Simulation summary

r2SCAN meta-GGA predicts that Au2AgPdCa4 (R-3m, No. 166) has a per-atom electron population of the occupied Pd(4d) states of 9.7, a barycentre of the filled part of the Pd 4d band referenced to the Fermi energy of -2.75 eV, a per-atom electron population of the occupied Ag(4d) states of 9.9, a barycentre of the filled part of the Ag 4d band referenced to the Fermi energy of -5.20 eV, a per-atom electron population of the occupied Au(5d) states of 9.8 and a barycentre of the filled part of the Au 5d band referenced to the Fermi energy of -4.80 eV. r2SCAN meta-GGA predicts that Zn9Ni4La11 (Cmmm, No. 65) has a per-atom electron population of the occupied La(5d) states of 2.6, a barycentre of the filled part of the La 5d band referenced to the Fermi energy of -1.75 eV, a per-atom electron population of the occupied La(4f) states of 0.2, a barycentre of the filled part of the La 4f band referenced to the Fermi energy of -1.19 eV, a per-atom electron population of the occupied Ni(3d) states of 8.9 and a barycentre of the filled part of the Ni 3d band referenced to the Fermi energy of -1.96 eV. r2SCAN meta-GGA gives NpCrOSe2 (C2/m, No. 12) a per-atom electron population of the occupied O(2p) states of 4.8, a barycentre of the filled part of the O 2p band referenced to the Fermi energy of -4.99 eV, a per-atom electron population of the occupied Se(4p) states of 4.5 and a barycentre of the filled part of the Se 4p band referenced to the Fermi energy of -3.46 eV. r2SCAN meta-GGA gives Sn3Pd2IrMg3 (P-62m, No. 189) a per-atom electron population of the occupied Sn(5p) states of 3.1 and a barycentre of the filled part of the Sn 5p band referenced to the Fermi energy of -3.50 eV. r2SCAN meta-GGA predicts that BaCu2As2 (P4/nmm) has a per-atom electron population of the occupied As(4p) states of 4.2 and a barycentre of the filled part of the As 4p band referenced to the Fermi energy of -2.99 eV. r2SCAN meta-GGA predicts that Ru2BaGe2B (P4/mmm, No. 123) has a per-atom electron population of the occupied Ge(4p) states of 2.9, a barycentre of the filled part of the Ge 4p band referenced to the Fermi energy of -3.19 eV, a per-atom electron population of the occupied B(2p) states of 2.2 and a barycentre of the filled part of the B 2p band referenced to the Fermi energy of -4.28 eV. r2SCAN meta-GGA predicts that Ga6Fe6Hf (Immm, No. 71) has a per-atom electron population of the occupied Hf(5d) states of 3.2, a barycentre of the filled part of the Hf 5d band referenced to the Fermi energy of -2.64 eV, a per-atom electron population of the occupied Fe(3d) states of 6.8, a barycentre of the filled part of the Fe 3d band referenced to the Fermi energy of -2.60 eV, a per-atom electron population of the occupied Ga(4s) states of 1.2 and a barycentre of the filled part of the Ga 4s band referenced to the Fermi energy of -6.83 eV. r2SCAN+rVV10 predicts that C16H12Cl2O2 (P-1) has a per-atom electron population of the occupied Cl(3p) states of 5.1 and a chlorine 3p band centre (filled states only, valence band top at zero) of -2.41 eV. r2SCAN meta-GGA gives PbRb4O3 (Pbca, No. 61) a per-atom electron population of the occupied O(2p) states of 5.2 and an oxygen 2p band centre (filled states only, valence band top at zero) of -1.21 eV. r2SCAN meta-GGA predicts that InMg2La (P4/mmm, No. 123) has a per-atom electron population of the occupied La(5d) states of 2.9, a barycentre of the filled part of the La 5d band referenced to the Fermi energy of -1.24 eV, a per-atom electron population of the occupied La(4f) states of 0.1, a barycentre of the filled part of the La 4f band referenced to the Fermi energy of -0.83 eV, a per-atom electron population of the occupied In(5s) states of 1.4 and a barycentre of the filled part of the In 5s band referenced to the Fermi energy of -5.05 eV. r2SCAN+rVV10 gives BeCd3Te4 (P-43m, No. 215) a per-atom electron population of the occupied Cd(4d) states of 10, a cadmium 4d band centre (filled states only, valence band top at zero) of -8.31 eV, a per-atom electron population of the occupied Te(5s) states of 1.8, a tellurium 5s band centre (filled states only, valence band top at zero) of -10.84 eV, a per-atom electron population of the occupied Te(5p) states of 4.8 and a tellurium 5p band centre (filled states only, valence band top at zero) of -2.12 eV. r2SCAN meta-GGA predicts that Ra2LuPoO6 (Fm-3m) has a per-atom electron population of the occupied Lu(5d) states of 1.4, a barycentre of the filled part of the Lu 5d band referenced to the Fermi energy of -3.74 eV, a per-atom electron population of the occupied Lu(4f) states of 14, a barycentre of the filled part of the Lu 4f band referenced to the Fermi energy of -2.99 eV, a per-atom electron population of the occupied Po(6p) states of 1.5 and a barycentre of the filled part of the Po 6p band referenced to the Fermi energy of -5.61 eV. r2SCAN+rVV10 predicts that K2GeSe3 (P-1) has a per-atom electron population of the occupied K(3p) states of 6.0, a potassium 3p band centre (filled states only, valence band top at zero) of -13.01 eV, a per-atom electron population of the occupied Ge(4s) states of 1.3, a germanium 4s band centre (filled states only, valence band top at zero) of -9.08 eV, a per-atom electron population of the occupied Ge(4p) states of 2.3 and a per-atom electron population of the occupied Se(4p) states of 4.8. r2SCAN meta-GGA predicts that CrBe12 (I4/mmm) has a per-atom electron population of the occupied Cr(3d) states of 5.0 and a barycentre of the filled part of the Cr 3d band referenced to the Fermi energy of -1.96 eV. r2SCAN+U predicts that AlCoMg30O32 (P4/mmm, No. 123) has a per-atom electron population of the occupied Co(3d) states of 7.9, a cobalt 3d band centre (filled states only, valence band top at zero) of -0.74 eV, a per-atom electron population of the occupied Al(3p) states of 0.7, an aluminum 3p band centre (filled states only, valence band top at zero) of -7.20 eV, a per-atom electron population of the occupied O(2p) states of 5.5 and an oxygen 2p band centre (filled states only, valence band top at zero) of -5.34 eV. r2SCAN meta-GGA predicts that AlFr3Ge2O7 (C2/c, No. 15) has a per-atom electron population of the occupied O(2p) states of 5.1 and an oxygen 2p band centre (filled states only, valence band top at zero) of -1.93 eV. r2SCAN meta-GGA gives Li2TaSbO6 (R3) a per-atom electron population of the occupied Ta(5d) states of 2.3, a tantalum 5d band centre (filled states only, valence band top at zero) of -3.45 eV, a per-atom electron population of the occupied Sb(5s) states of 0.6, an antimony 5s band centre (filled states only, valence band top at zero) of -7.76 eV, a per-atom electron population of the occupied Sb(5p) states of 1.0 and an antimony 5p band centre (filled states only, valence band top at zero) of -4.57 eV. r2SCAN meta-GGA gives ordered Ba0.25Ca0.75Al2 (P3m1, No. 156) a per-atom electron population of the occupied Ba(5p) states of 5.9, a barycentre of the filled part of the Ba 5p band referenced to the Fermi energy of -13.44 eV, a per-atom electron population of the occupied Al(3p) states of 2.5 and a barycentre of the filled part of the Al 3p band referenced to the Fermi energy of -2.72 eV. r2SCAN meta-GGA predicts that ordered BaHf0.75Ti0.25O3 (Amm2, No. 38) has a per-atom electron population of the occupied Ba(5p) states of 5.9, a barium 5p band centre (filled states only, valence band top at zero) of -10.48 eV, a per-atom electron population of the occupied Hf(5d) states of 1.8, a hafnium 5d band centre (filled states only, valence band top at zero) of -2.80 eV, a per-atom electron population of the occupied Ti(3d) states of 2.0 and a titanium 3d band centre (filled states only, valence band top at zero) of -2.68 eV. r2SCAN meta-GGA predicts that Na2ScPaS4 (P2/m) has a per-atom electron population of the occupied Sc(3d) states of 1.7, a per-atom electron population of the occupied Pa(6d) states of 2.6, a per-atom electron population of the occupied Pa(5f) states of 1.8, a barycentre of the filled part of the Pa 5f band referenced to the Fermi energy of -1.50 eV, a per-atom electron population of the occupied S(3p) states of 4.8 and a barycentre of the filled part of the S 3p band referenced to the Fermi energy of -4.18 eV. r2SCAN+rVV10 predicts that C19H13Cl2NO2S (P-1) has a per-atom electron population of the occupied C(2p) states of 2.7, a carbon 2p band centre (filled states only, valence band top at zero) of -5.05 eV, a per-atom electron population of the occupied H(1s) states of 0.7, a hydrogen 1s band centre (filled states only, valence band top at zero) of -5.73 eV, a per-atom electron population of the occupied O(2p) states of 4.6 and an oxygen 2p band centre (filled states only, valence band top at zero) of -4.12 eV. r2SCAN+rVV10 gives C12H11Br4NO2 (P21, No. 4) a per-atom electron population of the occupied N(2p) states of 3.5, a nitrogen 2p band centre (filled states only, valence band top at zero) of -2.83 eV, a per-atom electron population of the occupied Br(4p) states of 5.0 and a bromine 4p band centre (filled states only, valence band top at zero) of -1.79 eV. r2SCAN meta-GGA predicts that InPtSr2O6 (P21/c, No. 14) has a per-atom electron population of the occupied O(2p) states of 5.0 and a barycentre of the filled part of the O 2p band referenced to the Fermi energy of -2.53 eV. r2SCAN+rVV10 gives hexagonal In2ZnS4 (P-3m1, No. 164) a per-atom electron population of the occupied Zn(3d) states of 10, a zinc 3d band centre (filled states only, valence band top at zero) of -6.02 eV, a per-atom electron population of the occupied In(5s) states of 0.9, an indium 5s band centre (filled states only, valence band top at zero) of -6.86 eV, a per-atom electron population of the occupied In(5p) states of 1.5 and a per-atom electron population of the occupied S(3p) states of 4.8. r2SCAN meta-GGA gives FeMoVNb (F-43m, No. 216) a per-atom electron population of the occupied Nb(4d) states of 4.3, a barycentre of the filled part of the Nb 4d band referenced to the Fermi energy of -2.55 eV, a per-atom electron population of the occupied V(3d) states of 3.8, a barycentre of the filled part of the V 3d band referenced to the Fermi energy of -1.95 eV, a per-atom electron population of the occupied Mo(4d) states of 5.5 and a barycentre of the filled part of the Mo 4d band referenced to the Fermi energy of -2.34 eV. r2SCAN meta-GGA predicts that ordered Mg0.5Zn2.5Ni2 (P4/mmm, No. 123) has a per-atom electron population of the occupied Ni(3d) states of 9.1, a barycentre of the filled part of the Ni 3d band referenced to the Fermi energy of -1.78 eV, a per-atom electron population of the occupied Zn(3d) states of 10 and a barycentre of the filled part of the Zn 3d band referenced to the Fermi energy of -7.51 eV. r2SCAN meta-GGA predicts that MnPdZnGa (F-43m) has a per-atom electron population of the occupied Mn(3d) states of 5.6, a barycentre of the filled part of the Mn 3d band referenced to the Fermi energy of -3.51 eV, a per-atom electron population of the occupied Pd(4d) states of 9.4, a barycentre of the filled part of the Pd 4d band referenced to the Fermi energy of -3.82 eV, a per-atom electron population of the occupied Zn(3d) states of 10 and a barycentre of the filled part of the Zn 3d band referenced to the Fermi energy of -7.91 eV. r2SCAN meta-GGA gives TcCs2OF5 (I4mm, No. 107) a per-atom electron population of the occupied F(2p) states of 5.6 and a fluorine 2p band centre (filled states only, valence band top at zero) of -4.81 eV. r2SCAN+rVV10 predicts that C7H5Cl2N3 (P-1) has a per-atom electron population of the occupied C(2p) states of 2.5, a carbon 2p band centre (filled states only, valence band top at zero) of -4.98 eV, a per-atom electron population of the occupied H(1s) states of 0.6, a hydrogen 1s band centre (filled states only, valence band top at zero) of -6.45 eV, a per-atom electron population of the occupied N(2p) states of 3.7 and a nitrogen 2p band centre (filled states only, valence band top at zero) of -4.43 eV. r2SCAN meta-GGA predicts that Al2Cu4TiSc (P4/mmm, No. 123) has a per-atom electron population of the occupied Al(3p) states of 2.9 and a barycentre of the filled part of the Al 3p band referenced to the Fermi energy of -3.31 eV. r2SCAN+rVV10 predicts that C16H11NO3 (P-1, No. 2) has a per-atom electron population of the occupied N(2p) states of 3.6 and a nitrogen 2p band centre (filled states only, valence band top at zero) of -6.70 eV. r2SCAN meta-GGA gives Ga3Pd4Mg (R-3m, No. 166) a per-atom electron population of the occupied Pd(4d) states of 9.4, a barycentre of the filled part of the Pd 4d band referenced to the Fermi energy of -3.66 eV, a per-atom electron population of the occupied Ga(4s) states of 1.1, a barycentre of the filled part of the Ga 4s band referenced to the Fermi energy of -7.54 eV, a per-atom electron population of the occupied Ga(4p) states of 2.3 and a barycentre of the filled part of the Ga 4p band referenced to the Fermi energy of -3.93 eV.